Simulation summary

We ran mBJ on rhombohedral Cd3Zn2S3Se2 (R3m, #160) (-1.5% uniaxial deformation along [1-100]) and found that its hole conductivity effective mass (directional harmonic mean) is 0.501 mₑ. We ran mBJ on monoclinic Na2Zn2O3 (P2_1/c, #14) (-1.2% (100) biaxial strain) and found that its hole conductivity effective mass (directional harmonic mean) is 1.270 mₑ. We ran DFT-PBEsol on BaSeO (Cc) (remark: doubtful) and found that its hole conductivity effective mass (directional harmonic mean) is 1.145 mₑ. We ran DFT-r2SCAN on rhombohedral CuAsF4 (R-3m, #166) (at the lattice parameters of CuSbF4) (remark: doubtful) and found that its hole conductivity effective mass (directional harmonic mean) is 6.722 mₑ. When a sheet of PdTe2 (+1% biaxial strain in its plane) is calculated with DFT-PBEsol, the hole conductivity effective mass (directional harmonic mean) is 1.051 mₑ, the E_strain is 1.513 meV/atom and the avg. in-plane σ2D (tension > 0) is 0.388 N/m. When monoclinic In3Ga2Al3P8 (Cm, #8) (+0.75% (001) biaxial strain) is calculated with DFT-PBEsol, the hole conductivity effective mass (directional harmonic mean) is 0.252 mₑ, the E_strain is 1.153 meV/atom and the mean in-plane normal stress in the tension-positive convention is 1.154 GPa. We ran DFT-PBEsol on Cs4RhCuC4 (P-3m1) (+4.5% biaxial strain in the (11-20) plane) (remark: doubtful) and found that its hole conductivity effective mass (directional harmonic mean) is 3.473 mₑ and its E_strain is 40.51 meV/atom. We ran DFT-PBEsol on tetragonal InVO4 (I4_1/a, #88) (+0.75% uniaxial deformation along [110]) (remark: doubtful) and found that its hole conductivity effective mass (directional harmonic mean) is 1.896 mₑ. When tetragonal BaCaZr2O6 (P4/mmm, #123) (under 3 GPa) is calculated with DFT-PBE (remark: doubtful), the hole conductivity effective mass (directional harmonic mean) is 1.266 mₑ. We ran DFT-PBE on orthorhombic SbTaF8 (Cmmm, #65) and found that its hole conductivity effective mass (directional harmonic mean) is 1.904 mₑ. We ran mBJ on tetragonal Y2Hf2O5Se2 (I4/mmm, #139) (under 4 GPa) and found that its hole conductivity effective mass (directional harmonic mean) is 0.649 mₑ. When LiAgCl2 (R-3m) (-2% uniaxial strain along [0001]) is calculated with r2SCAN+rVV10, the hole conductivity effective mass (directional harmonic mean) is 1.038 mₑ, the E_strain is 0.966 meV/atom and the uniaxial stress σ (positive in tension) is -0.764 GPa. We ran DFT-r2SCAN on hexagonal MgZn2O3 (P6_3mc, #186) (under 6 GPa) and found that its hole conductivity effective mass (directional harmonic mean) is 1.076 mₑ. We ran DFT-PBEsol on monoclinic SnSi4Ge5 (Cm, #8) (remark: doubtful: the gap is so narrow that the bands may be inverted) and found that its hole conductivity effective mass (directional harmonic mean) is 0.114 mₑ. We ran DFT-PBEsol on cubic KBaZrNbO6 (F-43m, #216) (at the lattice parameters of KBaTiNbO6) (remark: doubtful) and found that its hole conductivity effective mass (directional harmonic mean) is 1.291 mₑ. When ferroelectric LiTaO3 (R3c, #161) (-2% uniaxial deformation along [11-20]) is calculated with DFT-PBEsol, the hole conductivity effective mass (directional harmonic mean) is 1.748 mₑ, the E_strain is 2.890 meV/atom and the uniaxial stress σ (positive in tension) is -4.073 GPa. We ran r2SCAN+D3(BJ) on tetragonal Na3V6N11 (P4bm, #100) (-2% uniaxial deformation along [100]) and found that its hole conductivity effective mass (directional harmonic mean) is 1.633 mₑ, its E_strain is 1.182 meV/atom and its uniaxial stress σ (positive in tension) is -1.382 GPa. We ran SCAN on a 2D form of ZnHgBr4 (in-plane strain: +3.6%, biaxial) and found that its hole conductivity effective mass (directional harmonic mean) is 0.953 mₑ, its E_strain is 14.50 meV/atom and its avg. in-plane σ2D (tension > 0) is 1.475 N/m. We ran DFT-PBEsol on W3MoSe4Te4 (Pmm2) (+1% uniaxial strain along [001]) and found that its hole conductivity effective mass (directional harmonic mean) is 1.171 mₑ. We ran DFT (LDA) on trigonal MgCd2Zn3Se6 (P31m, #157) and found that its hole conductivity effective mass (directional harmonic mean) is 0.261 mₑ. We ran PBE+D3(BJ) on orthorhombic CdZnBr2I2 (Pmm2, #25) (remark: doubtful) and found that its hole conductivity effective mass (directional harmonic mean) is 1.163 mₑ. When Li5AuCl6 (C2/m) (on the lattice of Li5AgCl6) is calculated with DFT (LDA) (remark: doubtful), the hole conductivity effective mass (directional harmonic mean) is 2.407 mₑ. When trigonal TiSiC2 (P3m1, #156) (-1.2% (0001) biaxial strain) is calculated with GLLB-SC, the hole conductivity effective mass (directional harmonic mean) is 1.257 mₑ. When rhombohedral MgSiN2 (R3m, #160) (+1.5% (0001) biaxial strain) is calculated with DFT-PBE (remark: doubtful), the hole conductivity effective mass (directional harmonic mean) is 0.856 mₑ. When HfZr2O6 (C2) (-1.2% uniaxial strain along [100]) is calculated with DFT-PBE (remark: doubtful), the hole conductivity effective mass (directional harmonic mean) is 2.480 mₑ. When Cu2ThN2 (P-3) (at 6 GPa) is calculated with DFT-PBEsol, the hole conductivity effective mass (directional harmonic mean) is 1.139 mₑ. We ran DFT-PBEsol on trigonal RbAg3O2 (P-3m1, #164) and found that its hole conductivity effective mass (directional harmonic mean) is 0.752 mₑ. When rhombohedral In2O3 (+3% (0001) biaxial strain, out-of-plane dimension fixed) is calculated with DFT-PBEsol, the hole conductivity effective mass (directional harmonic mean) is 2.694 mₑ, the E_strain is 27.66 meV/atom and the mean in-plane normal stress in the tension-positive convention is 11.15 GPa. We ran DFT (LDA) on matlockite-type SrFCl (P4/nmm, #129) and found that its hole conductivity effective mass (directional harmonic mean) is 1.417 mₑ. When PbZnSSe (R3m) is calculated with rev-vdW-DF2, the hole conductivity effective mass (directional harmonic mean) is 0.635 mₑ. We ran DFT-PBE on Rb2SrPbBr6 (P21/c) (-1.2% uniaxial strain along [100]) and found that its hole conductivity effective mass (directional harmonic mean) is 0.509 mₑ, its E_strain is 0.447 meV/atom and its uniaxial stress σ (positive in tension) is -0.277 GPa. When rhombohedral MgZnO2 (R3m, #160) (+2.4% (0001) biaxial strain, out-of-plane dimension fixed) is calculated with DFT-r2SCAN (remark: doubtful), the hole conductivity effective mass (directional harmonic mean) is 0.781 mₑ.